Computed values

compound  symmetry  system  functional  remark  N 1s core-level binding energy shift relative to substitutional N on the O site in charge state -1 [eV]
HfZrO₄  Pc  N_O, polar orthorhombic phase, Hf and Zr in alternate (001) planes, charge +3, on the O site with 2 Zr at 2.04 to 2.16 Å and 1 Hf at 2.13 Å, atom: N with 2 O at 1.45 to 1.46 Å, 1 Zr at 2.18 Å and 2 Hf at 2.19 to 2.78 Å, part of the defect  PBEsol ΔSCF on r2SCAN geometries  such values missed their lab check  5.99